Calculated properties

formula & case & theory & remark & result \\
\hline
hydroxylated MgO(111), bridging OH density 13.1/nm² & band of the antisymmetric Mg-O stretch of O bonded to Hf and three Mg (one mode per cell) at the reacting site after the step O-H* + Hf(NMe2)4 → O-Hf(NMe2)3* + HNMe2, simulation cell of 0.9 nm² & DFT-PBEsol & not checked against measurements; the product may have lower forms; less sure, as it couples to atoms that were held & IIR per cell (E ⊥ surface) 0.8 km/mol \\
NH2/NH-terminated β-Si3N4(0001) (6.0 NH2 nm⁻², 6.0 NH nm⁻²) & reaction N-H* + HfCl4 → N-HfCl3* + HCl (first ligand exchange), surface supercell of 1.50 nm² & r²SCAN+rVV10 & not checked against measurements & precursor-state adsorption energy before reaction (negative = bound) -1.35 eV \\
aqueous conversion of [WO2(C2H2O3)(OH)]⁻ (distorted square pyramidal, singlet, ligand bound by 1 alcohol O and 1 carboxyl O) to [WO2(C2H2O3)(OH)(H2O)]⁻ (octahedral, singlet, ligand bound by 1 alcohol O and 1 carboxyl O) & balanced by liquid water; ligand, in any protonation state: glycolate & LC-ωPBE-D3(BJ)/SMD//B3LYP-D4 with no outer waters & not checked against measurements & standard Gibbs free energy change at 25 °C 17.8 kJ/mol \\
amorphous Ga-Zn oxide (Ga:Zn = 5:1) & Ga atom (bonded to 4 O; to 5 O without the defect; 2.53 Å from the defect) at an O vacancy holding two H (charge +2; as one H on metal and a hydroxyl; the missing O was bonded to 3 Ga; nearest metals Ga at 1.6 Å, Ga at 2.6 Å, Ga at 3.0 Å, Ga at 3.3 Å and Ga at 3.3 Å) & LAK on r²SCAN geometries & such values missed their lab check; a learned potential made the glass & ⁷¹Ga quadrupole coupling C_Q (eQV_zz/h) 16.5 MHz \\